Calculated properties

orthorhombic potassium rhenium oxide (K2ReO3) [Immm], (001) surface plane
functional: r2SCAN+rVV10
specific surface energy: 0.32 J/m^2

(120) tetragonal Mg8MoCd7AlSn15As32 surface [P-4]
functional: r2SCAN+rVV10
specific surface energy: 0.81 J/m^2

(112) tetragonal Mg-Nb-Ir-Zn compound MgNb2Ir2Zn3 surface [I-42d]
functional: DFT-r2SCAN
remark: may be polar
specific surface energy: 1.97 J/m^2

LiNbO3-type PbZnO3 [R3c], (10-17) surface
functional: DFT-r2SCAN
remark: may be polar
specific surface energy: 1.26 J/m^2

(013) triclinic Zn4InAsSe4 surface [P1]
functional: r2SCAN+rVV10
specific surface energy: 0.58 J/m^2

tetragonal strontium hafnium oxide (Sr4Hf3O10) [I4/mmm], (101) surface plane
functional: DFT-r2SCAN
specific surface energy: 1.15 J/m^2

monoclinic strontium calcium hafnium oxide (SrCaHf2O6) [P2_1/m], (121) surface plane
functional: r2SCAN+rVV10
specific surface energy: 1.60 J/m^2

monoclinic calcium manganese tin oxide (Ca2MnSnO6) [P2_1/c], (112) surface plane
functional: r2SCAN+U
specific surface energy: 1.40 J/m^2